First-principles data

Crystal	Space group	Case	Functional	Remark	Result
HgCu2GeSeS3	Cm	H interstitial (H(i))	a hydrogen-like model (on r2SCAN's band mass)	a hydrogen-like estimate	donor ionization energy ΔE_D from the conduction band edge 0.01 eV; depth of the deepest CTL from the closest band edge 0.01 eV
Pa3LuN4	P4/nmm	-	r2SCAN	-	shear modulus G 107 GPa; modulus of elasticity 277 GPa
Na2Li9MgGeV11O36	P1	-	r2SCAN	-	mean atomic volume 12.6 Å³/atom
ReIrGa5Si	C2/m	-	r2SCAN	-	magnetization M 0.00 Bohr magnetons per atom
MgCaCs2F6	Pm-3m	-	r2SCAN+rVV10	-	magnetization M 0.00 Bohr magnetons per atom
CoFeTaTiAs2	Pmn2_1	-	r2SCAN	-	magnetization M 0.00 Bohr magnetons per atom
Sr12Ga4Al10O32Te	I-4	(121) surface	r2SCAN	may be polar	surface energy per unit area 1.13 J m-2
CsLa2Ir2Si7	Cmcm	-	PBEsol	-	ρ_calc 6.71 g/cm^3; E_hull (compound itself excluded from the hull) 59 meV per atom; DOS at the Fermi level 0.33 per eV per atom
Hf2CdHgO6	R3	-	NEVPT2	-	d–d excitation energy to the ³T_2(F) state of nickel(II) 0.68 eV; position of the ³A_2(³F) → ³T_1(³F) band of Ni²⁺ 1.18 eV; E(³T_1(P)) of Ni²⁺ 2.90 eV
SnB4O7 (tin tetraborate)	P2/c	-	HSE06	-	calculated smallest direct band-gap energy E_g,dir 3.93 eV
LiTiV2F15	R3c	no spin	r2SCAN+U+rVV10	-	ρ_calc 3.14 g/cm^3
AlCdSbS	R3m	-	HSE06+D3	-	E_f -0.51 eV/atom
V4Bi2BaO16	P-3	-	r2SCAN+rVV10	-	ρ_calc 4.87 g/cm^3; E_hull (compound itself excluded from the hull) 170 meV per atom; cohesive energy of the solid 5.25 eV/atom
CsRb11(OCN)12	C2	-	r2SCANh	-	magnetization M 0.00 Bohr magnetons per atom
Sb16S3F42	P1	-	r2SCAN+rVV10	-	magnetization M 0.00 Bohr magnetons per atom
Na2KAs	Fm-3m	-	the study of doping limits (r2SCAN, against HSE06's band edges)	-	upper limit of the Fermi level under n-type doping, measured down from the CBM 0.59 eV
MnCrSi2(101) slab	P2_1	-	r2SCAN+rVV10	-	surface energy per unit area 2.34 J m-2
Pb2TiZr2C2	R-3m	-	r2SCAN	-	ρ_calc 8.77 g/cm^3; E_hull (compound itself excluded from the hull) 121 meV per atom; cohesive energy of the solid 5.90 eV/atom; DOS at the Fermi level 0.34 per eV per atom
Ni2Ta	I4/mmm	-	r2SCAN	-	E_f -0.32 eV/atom
Ir3CoMo4	Pmm2	-	r2SCAN	-	K_0 294 GPa
L12 Ni3Co(111) slab	-	-	r2SCAN	on (111), with the saddle 0.44 eV below the gas	dissociative adsorption barrier of gas-phase H2S (r2SCAN) 0.00 eV
Fe6LaCaBa4O16	P4/mmm	-	r2SCAN+U	-	K_0 144 GPa
CuRuZrSc	P4/nmm	-	r2SCAN	-	E_f -0.44 eV/atom
Lu3TaO7	P1	-	HSE06	-	calculated smallest direct band-gap energy E_g,dir 5.14 eV; ρ_calc 9.85 g/cm^3; E_hull (compound itself excluded from the hull) 15 meV per atom